AuNa₃O (Pm3̄m, cubic) was studied in HSE06, where its calculated least direct gap equals 1.81 eV, its calculated band gap with spin-orbit coupling equals 1.76 eV and its calculated least direct gap with spin-orbit coupling equals 1.76 eV. ClGdH₂O₂ (P2₁/m, monoclinic) was studied in HSE06, where its calculated least direct gap equals 6.37 eV. Within r2SCAN, Be₂Na₂O₉Si₃ (Pnma, orthorhombic) is found to have a calculated least direct gap of 5.32 eV. Within HSE06, F₅SnV (Immm, orthorhombic) is found to have a calculated least direct gap of 3.47 eV and a calculated band gap with spin-orbit coupling of 3.42 eV. Within HSE06, AuCuGa₂Te₄ (I4̄2m, tetragonal) is found to have a calculated least direct gap of 0.37 eV, a calculated band gap with spin-orbit coupling of 0.13 eV and a calculated least direct gap with spin-orbit coupling of 0.13 eV. Within HSE06, CoCsF₄ (I4/mcm, tetragonal) is found to have a calculated least direct gap of 4.24 eV. YbSeO4 (Cmcm) was studied in HSE06, where its calculated least direct gap equals 0.77 eV, its calculated band gap with spin-orbit coupling equals 0.27 eV and its calculated least direct gap with spin-orbit coupling equals 0.27 eV. Within HSE06, chalcopyrite MgP₂Sn is found to have a calculated least direct gap of 2.10 eV, a calculated band gap with spin-orbit coupling of 2.09 eV and a calculated least direct gap with spin-orbit coupling of 2.09 eV. Within HSE06, NaLiCu2F8 (I422) is found to have a calculated least direct gap of 3.88 eV and a calculated band gap with spin-orbit coupling of 3.83 eV. Within r2SCAN, LaPdF6 (Fm-3m) is found to have a calculated least direct gap of 0.68 eV. Within r2SCAN+rVV10, Rb3AuCl2 (I4/mmm) is found to have a calculated least direct gap of 3.12 eV and a calculated band gap with spin-orbit coupling of 3.03 eV. O₁₂SeY₆ (R3̄, rhombohedral) was studied in HSE06, where its calculated least direct gap equals 4.06 eV and its calculated band gap with spin-orbit coupling equals 3.92 eV. alpha-cristobalite AlO₄P was studied in r2SCAN, where its calculated least direct gap equals 6.31 eV. Br₆CsK₃Tl₂ (C2/m, monoclinic) was studied in HSE06, where its calculated least direct gap equals 4.54 eV, its calculated band gap with spin-orbit coupling equals 4.27 eV and its calculated least direct gap with spin-orbit coupling equals 4.27 eV. SrIn2Se2S2 (Cccm) was studied in HSE06, where its calculated least direct gap equals 2.99 eV and its calculated band gap with spin-orbit coupling equals 2.91 eV. Within HSE06, Br₆Ce₂Na (P3̄1m, trigonal) is found to have a calculated least direct gap of 0.80 eV. In₃Nd₂PmTe₆ (C2/m, monoclinic) was studied in HSE06 (remark: 4f levels left out), where its calculated least direct gap equals 1.13 eV. Within r2SCAN+rVV10, Al₄CdMnSe₈ (P4̄, tetragonal) is found to have a calculated least direct gap of 2.59 eV. Within r2SCAN+rVV10, BaO₂Tl₂ (R3̄m, rhombohedral) is found to have a calculated least direct gap of 2.05 eV and a calculated band gap with spin-orbit coupling of 1.82 eV. Br₈CsCuFe₂ (C2/m, monoclinic) was studied in r2SCAN+U+rVV10, where its calculated least direct gap equals 0.82 eV. Within HSE06, Br₄I₂PuTl₂ (Immm, orthorhombic) is found to have a calculated least direct gap of 1.64 eV. La₂S₄Yb (I4̄2d, tetragonal) was studied in HSE06, where its calculated least direct gap equals 1.73 eV, its calculated band gap with spin-orbit coupling equals 1.20 eV and its calculated least direct gap with spin-orbit coupling equals 1.20 eV. C₂₈H₃₂MnN₁₀O₈ (P1̄, triclinic) was studied in r2SCAN+rVV10, where its calculated least direct gap equals 1.96 eV. BiMnO₆Pa (P312, trigonal) was studied in HSE06, where its calculated least direct gap equals 1.78 eV and its calculated band gap with spin-orbit coupling equals 1.65 eV. Within r2SCAN+rVV10, SeO2 (P212121) is found to have a calculated least direct gap of 3.83 eV. Within HSE06, Ba₂HfN₆P₂ (R3̄m, rhombohedral) is found to have a calculated least direct gap of 2.34 eV, a calculated band gap with spin-orbit coupling of 2.34 eV and a calculated least direct gap with spin-orbit coupling of 2.34 eV. Within HSE06, Li2SrNiH8 (P-3m1) is found to have a calculated least direct gap of 3.03 eV and a calculated band gap with spin-orbit coupling of 1.35 eV. C₄H₁₄F₆N₈S₂Si (P1̄, triclinic) was studied in HSE06, where its calculated least direct gap equals 4.33 eV and its calculated band gap with spin-orbit coupling equals 4.33 eV. BrCl₅Fe (C2, monoclinic) was studied in HSE06, where its calculated least direct gap equals 0.75 eV. Cu₂S₂SeZr (C2/m, monoclinic) was studied in HSE06, where its calculated least direct gap equals 1.54 eV and its calculated band gap with spin-orbit coupling equals 1.23 eV. post-perovskite CaO₃Pt was studied in GW (G₀W₀@r2SCAN), where its calculated least direct gap equals 3.19 eV, its quasiparticle weight at valence top equals 0.75, its quasiparticle weight at conduction bottom equals 0.77, its calculated band gap with spin-orbit coupling equals 3.08 eV and its calculated least direct gap with spin-orbit coupling equals 3.21 eV. Within r2SCAN+rVV10, Br₆RbSc₂ (C2/m, monoclinic) is found to have a calculated least direct gap of 0.77 eV.